DFT results

r2SCAN+rVV10 run on CH₃F on (1×1)-H/Ru(0001), H at fcc sites, molecular adsorption, coverage 0.99 nm⁻² finished: min. nonbonded d(F···Ru), F in adsorbate, Ru in surface = 3.29 Å, largest C-F bond length change upon adsorption = 0.006 Å, largest C-H bond length change upon adsorption = 0.001 Å